According to DFT-PBEsol, the (001) surface of MnP [Pnma] (11.6 Å film) (remark: doubtful) has a work function Φ of 5.1 eV.

At the DFT (LDA) level, the TiNb₂CN₂(101̄0) surface [P3̄m1] (8.1 Å film) shows a work function Φ of 3.9 eV.

According to DFT-PBE, a (100) film of InBi (about 12 Å thick, with As for the outermost Bi) has a work function Φ of 4.2 eV.

According to DFT-r2SCAN, the TiNbRuAl₂(110) surface [I4mm] (8.7 Å film) has a work function Φ of 4.3 eV.

According to DFT-PBEsol, the (100) surface of NiFe [Pmmn] (6.3 Å film) has a work function Φ of 4.3 eV.

At the DFT-PBE level, the orthorhombic Cu₂GeSe₃(010) surface [Imm2] (5.9 Å film) shows a work function Φ of 4.9 eV.

According to DFT-r2SCAN, the CoNiGeSi(010) surface [Pmc2₁] (17.4 Å film) has a work function Φ of 4.4 eV.

At the DFT-PBE level, the RhCo(112̄0) surface [P6̄m2] (4.0 Å film) shows a work function Φ of 4.5 eV.

At the DFT-PBE level, the (100) surface of NbMoAs2 [Imm2] (6.7 Å film) shows a work function Φ of 4.3 eV.

At the DFT-r2SCAN level, the NaMoO₂(112̄0) surface [R3̄m] (8.5 Å film) shows a work function Φ of 2.3 eV.

In experiments on WSi2 (I4/mmm), the work function is 4.62 eV. At the DFT-PBE level, the tetragonal WSi₂(110) surface (20.4 Å film) shows a work function Φ of 4.4 eV.

According to DFT-PBEsol, the AgCoO₂(112̄0) surface [R3̄m] (4.3 Å film) has a work function Φ of 4.7 eV.

According to DFT-PBEsol, the NiCu₅(010) surface [C2/m] (7.2 Å film) has a work function Φ of 4.7 eV.

According to DFT-r2SCAN, a (101) film of Hf2Si (about 10 Å thick) has a work function Φ of 3.4 eV.

At the DFT-PBEsol level, the TiNbO₄(100) surface [I4̄m2] (5.9 Å film) shows a work function Φ of 3.5 eV.

At the SCAN level, a (100) film of TaMoGe₂Si₂ (about 8 Å thick (on the ordered crystal's own axes)) shows a work function Φ of 4.3 eV.